Calculated properties

Q: What does r2SCAN+U give for Mg2VO4 (space group I41/amd)?
A: The compression modulus is 169 GPa.

Task: estimate the r²SCAN result for FeGaN2 (space group P3m1).
Answer: compression modulus 185 GPa

Q: What does r2SCAN+U give for orthorhombic gallium chromium vanadium oxide (GaCrVO₄) (space group #74)?
A: The compression modulus is 201 GPa.

Task: estimate the r2SCAN+rVV10 result for trigonal Th₂COTe (space group #156).
Answer: compression modulus 106 GPa

Q: What does r²SCAN give for cubic ruthenium germanide (Ru₃Ge₇) (space group #229)?
A: The compression modulus is 147 GPa.

Q: What does r²SCAN give for GdN (space group Fm-3m)?
A: The compression modulus is 159 GPa.

Task: estimate the r2SCAN+rVV10 result for monoclinic Li₂BeGeO₄ (space group #7).
Answer: compression modulus 111 GPa

Task: estimate the r²SCAN result for tetragonal Y-Mn-Ga compound YMn₂Ga₂ (space group #139).
Answer: compression modulus 79 GPa